DFT-r2SCAN gives FeNi4Pt4Au2 intermetallic in R-3m, No. 166 a density of 15.71 g/cc, an energy relative to competing phases of 113 meV per atom, a cohesion energy of 4.86 eV per atom and a N(EF) of 0.72 per eV per atom.
DFT-r2SCAN predicts that a (1-11)-oriented surface of TaNb38O40 (tantalum niobium oxide) in P1, No. 1 has a surface energy σ of 1.93 J/m^2.
DFT-r2SCAN gives a (01-12)-oriented surface of Al2Cr4O9 (aluminum chromium oxide) in P-3c1, No. 165 a valence band maximum below the vacuum level of 5.30 eV.
r²SCAN+rVV10 predicts that Rb2GdScO4 in P2/c has a bulk elastic modulus of 97 GPa.
DFT-r2SCAN predicts that a (100)-oriented surface of Mo2P (dimolybdenum phosphide) in Pnma, No. 62 has a surface energy σ of 1.99 J/m^2.
DFT-r2SCAN gives Sr7Ag24BeF48 (strontium silver beryllium fluoride) in Cm, No. 8 a formation energy from the elements of -2.05 eV per atom.
rev-vdW-DF2 predicts that MoGeSi in P4/nmm has a formation energy from the elements of -0.29 eV per atom.
DFT-r2SCAN predicts that Pd2PtAl6 intermetallic in I4/mcm, No. 140 has a density of 6.59 g/cc, an energy relative to competing phases of 187 meV per atom, a cohesion energy of 4.52 eV per atom and a N(EF) of 0.36 per eV per atom.
HSEsol gives calcium ferrite-type CaAl2O4 a calculated electronic band gap of 6.69 eV.
DFT-r2SCAN gives NaBaZrSbO6 in P4_2/mmc, No. 131 a net magnetic moment μ of 0.00 Bohr magnetons per atom.
DFT-r2SCAN predicts that the (101) surface of MnNi2CdSb2 in I-42d has a surface energy σ of 1.09 J/m^2.
DFT-r2SCAN gives Ba24Bi15O60(NO4) in R3m, No. 160 a volume of 18.2 A^3/atom.